- amorphous LaAlO3, reaction La-O + CH3OH → La-OCH3 + H-O of one molecule with one La-O bond, at one 2.64 Å bond picked as typical, with the attacked La bonded to 7 O, and the leaving O to 2 Al and 1 La at angles of 92° and 113° to the bond, before the molecule comes: r²SCAN+rVV10 (remark: a learned potential made the glass) QTAIM charge of the attacked La center 2.14 e, Bader effective charge of the departing O atom -1.63 e
- hafnium nitride (Fm-3m), free-standing [110] nanowire (d = 0.43 nm), Hf2N2 per period, 4 atoms in total: PBEsol on rescaled r²SCAN geometries (remark: another spin state competes) broadened density of states at the Fermi level (EF in the band gap) 0.0006 states/(eV atom)
- In-Ga-Zn oxide (amorphous, 1:4:1 metal atomic ratio), O atom (bonded to 2 In and 1 Ga; 2.75 Å from the defect) at an O vacancy (charge 0; the missing O was bonded to 3 Ga; nearest metals Ga at 1.2 Å, Ga at 1.7 Å, Ga at 3.0 Å, Zn at 3.1 Å and Ga at 3.5 Å): DFT-r2SCAN (remark: not checked against measurements; a learned potential made the glass; with the core hole its sign may differ) initial-state O 1s binding energy relative to the average for oxygen in the defect-free film -0.39 eV, defect-induced initial-state shift in the O 1s binding energy of the same atom 0.16 eV
- interstitial O near the interfaces of the Hf0.5Zr0.5O2/SiO2 stack on Si(001), 0.7 Å into the amorphous SiO2 from interface 2, the first interface of SiO2 with Hf0.5Zr0.5O2, bonded to 1 Hf + 2 Zr at charge 0, bonded to 1 Hf + 2 Si at charge -2: DFT-HSE06 (remark: one site in one model; one charge is only metastable; the defect moves or rebonds away from this site; its depth differs with its charge; this method missed its lab check; includes rebonding) ΔQ (0/-2) 23.4 amu^½ Å